transition-state theory on RPBE//r²SCAN+rVV10 predicts that the etch step (*Ge)GeI3 → *GeI + GeI2(g) (GeI2 leaving) on Ge(111), with one H on each top Ge atom (1.25 nm² cell) (remark: r2SCAN+rVV10 missed its lab check on barriers) has a log10(k/s⁻¹) for barrier crossing at 25 °C of 0.7, a log10(k/s⁻¹) for barrier crossing at 250 °C of 5.9 and a log10(k/s⁻¹) for barrier crossing at 600 °C of 8.7.